First-principles data

hexagonal NaClF₂ (space group P6₃/mmc, hexagonal) by r²SCAN => electron effective mass 1.00 electron masses
orthorhombic Na₂Mg₂FeH₈ (space group Pbam, orthorhombic) by r²SCAN => electron effective mass 1.10 electron masses
orthorhombic BaMg₂Bi₂ (space group Fddd, orthorhombic) by r2SCAN+rVV10 => electron effective mass 0.30 electron masses
triclinic C₁₂H₂₀N₁₄Ni (space group P1̄, triclinic) by r2SCAN+rVV10 => electron effective mass 1.80 electron masses
tetragonal Pa₆CCl₁₅ (space group I4mm, tetragonal) by r2SCAN+rVV10 => electron effective mass 21.00 electron masses
LiBe2AlSe4 (space group I-42m) by r²SCAN => electron effective mass 0.42 electron masses
triclinic CuGa₆Sb₇Te₈Cl₂₄ (space group P1̄, triclinic) by r2SCAN+rVV10 => electron effective mass 3.80 electron masses
orthorhombic YbCO₃ (space group Pmmn, orthorhombic) by r²SCAN => electron effective mass 2.90 electron masses
orthorhombic Na₂SrBr₄ (space group Imma, orthorhombic) by r2SCAN+rVV10 => electron effective mass 0.37 electron masses
rhombohedral CsTlSc₂Br₈ (space group R3̄, rhombohedral) by r2SCAN+rVV10 => electron effective mass 9.10 electron masses
monoclinic K₂PaTe₃ (space group C2/m, monoclinic) by r2SCAN+rVV10 => electron effective mass 21.00 electron masses
trigonal Rb₃HgNi₂F₉ (space group P3̄m1, trigonal) by r2SCAN+U => electron effective mass 0.73 electron masses
KAgZrSe3 (space group Cmcm) by r2SCAN+rVV10 => electron effective mass 0.71 electron masses
monoclinic Sn₃MoF₉ (space group Cc, monoclinic) by r2SCAN+U => electron effective mass 1.50 electron masses
Sr3ZnON2 (space group P4/mmm) by r²SCAN => electron effective mass 1.10 electron masses
orthorhombic SbO(PO₄) (space group Fddd, orthorhombic) by r²SCAN => electron effective mass 0.49 electron masses
orthorhombic LiCuPuSe₃ (space group Cmcm, orthorhombic) by r²SCAN => electron effective mass 11.00 electron masses
K2Mn2CrO6 (space group C2) by r2SCAN+U => electron effective mass 6.30 electron masses
trigonal InGeIrO₆ (space group P3̄1c, trigonal) by r²SCAN => electron effective mass 1.30 electron masses
triclinic C₂₄H₂₂FeN₄O₂ (space group P1̄, triclinic) by r2SCAN+rVV10 => electron effective mass 4.10 electron masses
hexagonal Cs₃Rb₃Te₂Se₄ (space group P6̄2m, hexagonal) by r2SCAN+rVV10 => electron effective mass 0.29 electron masses
monoclinic SrTiVO₅ (space group C2/c, monoclinic) by r2SCAN+U => electron effective mass 1.30 electron masses
Sr2MnTeO6 (space group I4/m) by r2SCAN+U => electron effective mass 0.44 electron masses
GaNbVO6 (space group P42nm) by r2SCAN+U => electron effective mass 3.50 electron masses
monoclinic Li₄TlSbO₆ (space group C2/m, monoclinic) by r²SCAN => electron effective mass 0.36 electron masses
tetragonal In₂Se₅ (space group I4/m, tetragonal) by r2SCAN+rVV10 => electron effective mass 0.22 electron masses
rhombohedral CaMgPBr (space group R3̄m, rhombohedral) by r2SCAN+rVV10 => electron effective mass 0.48 electron masses
orthorhombic Cs₃AuGe₄ (space group Pmmn, orthorhombic) by r²SCAN => electron effective mass 0.68 electron masses
tetragonal Ag₂CdGeO₄ (space group I4̄, tetragonal) by HSE06 with spin–orbit coupling => electron effective mass 0.28 electron masses
monoclinic ScGaO₃ (space group C2/c, monoclinic) by r²SCAN => electron effective mass 0.55 electron masses
monoclinic K₂Re₃Se₆ (space group C2/c, monoclinic) by r²SCAN => electron effective mass 1.80 electron masses
SrHgSiS4 (space group Ama2) by r2SCAN+rVV10 => electron effective mass 1.40 electron masses